Simulation summary

c-boron nitride, H interstitial (H_i), charge 0, spin 1/2, about C3v symmetry, nucleus: B with 4 N at 1.56 to 1.58 Å, 2.59 Å from the atom with the most spin, mean of 6 alike; HSE06 (remark: in a test radical the isotropic part was over 25% off the all-electron value); boron-11 hyperfine tensor eigenvalue closest to zero 2.79 MHz; intermediate-magnitude principal value of the ¹¹B hyperfine tensor 3.54 MHz; ¹¹B principal hyperfine component Azz (largest in magnitude) 6.00 MHz; part of the ¹¹B hyperfine constant a_iso due to core-electron spin polarization -0.63 MHz